Simulation summary

r²SCAN+D3(BJ)-ATM run on Ca3BSbO3 (space group P63/mmc), Al substituting for B, 1 in 6 finished: energy of substitution = 1.1 eV
optB86b-vdW run on Zr3Nb2Ge3 (space group P63/mcm), Sn dopant on a Ge site, site fraction 1/12 (remark: doubtful: it includes the strain energy of another functional's geometry) finished: energy of substitution = 0.9 eV
PET-OMat-S (machine-learned potential) run on VPd3 (space group Pm-3m), In substituting for V, 1 in 8 finished: energy of substitution = -1.0 eV
PBEsol run on TiSi4C5 (space group Imm2), N dopant on a C site (next to 4 Si), site fraction 1/25 finished: energy of substitution = -1.2 eV
SCAN+rVV10 run on Nb5Se4 (space group I4/m), Ga substituting for Nb (7-fold site), 1 in 15 (remark: doubtful: it includes the strain energy of another functional's geometry) finished: energy of substitution = 1.8 eV
PBEsol run on Sr4Au3Bi (space group I4/mmm), Pd dopant on an Au site (site 1 of 2), site fraction 1/15 finished: energy of substitution = 0.6 eV
r2SCAN run on Hf3Zr3CN3 (space group P1), Ta dopant on a Zr site (next to 2 C and 4 N), site fraction 1/9 finished: energy of substitution = 1.3 eV
r²SCAN+rVV10 run on CuAlTe2 (space group I-42d), Mn substituting for Al, 1 in 10 (remark: doubtful) finished: energy of substitution = 0.4 eV